Simulation summary

AgGaS₄Zn₂ (I4̄2m, no. 121) was studied in HSE06, where its theoretical smallest valence-to-conduction band gap at the same k-point equals 2.656 eV.